First-principles data

## Ag3Cu2 (space group P4mm), (110) surface, 6.1 Å film
r2SCAN meta-GGA results
avg. NN distance rNN: 2.633 Å
slab thickness between the outermost nuclei: 4.133 Å
separation of the closest pair of atoms: 2.387 Å

## Rb3Tl3Cl2Br4 (space group No. 8)
MS1 results
remark: doubtful: it includes the strain energy of another functional's geometry
formation energy: -1.5 eV atom⁻¹

## YIn5O9 (space group No. 8)
r²SCAN+rVV10 results
remark: doubtful: it includes the strain energy of another functional's geometry
formation energy: -2.2 eV atom⁻¹

## Mo9Pt2Ag (space group No. 10), neutral Pt antisite on the Mo site (site 1 of 4), 24-atom supercell, referenced to the pure elements
PET-OMat-S (machine-learned potential) results
defect formation enthalpy ΔHf: -0.7 eV

## HgTe (space group F-43m), As substituting for Te, 12.5% As
r2SCAN meta-GGA results
lattice constant a: 6.498 Å
doped-site bond distance d_avg, averaged over the 4 nearest neighbours: 2.579 Å
volumetric strain based on volume per atom: -3.379 %

## MnSb2O6 (space group P-31m), neutral Mn-on-Sb antisite, 27-atom cell
GGA-PBEsol results
net magnetic moment of the simulation cell (spin only): 17 Bohr magnetons
maximum local spin moment: 4.109 Bohr magnetons

## Zr4NbC2N3 (space group R3m)
PBEsol+DMFT results
largest long-lived d-shell local moment in the paramagnetic state: 0.119 Bohr magnetons
highest instantaneous on-site magnetic moment of the d electrons: 1.609 Bohr magnetons

## CsKC2 (space group No. 62), (010) facet, film thickness 11.7 Å
r²SCAN+SOC results
ionisation energy: 3.4 eV